DFT results

PbSnS₂ [No. 38], +1% biaxial strain in the (001) plane
functional: DFT-LDA
remark: doubtful
direction-averaged hole mass m_h (harmonic mean): 0.158 m₀

Ta₂S₅ [No. 15]
functional: EV93
direction-averaged hole mass m_h (harmonic mean): 0.508 m₀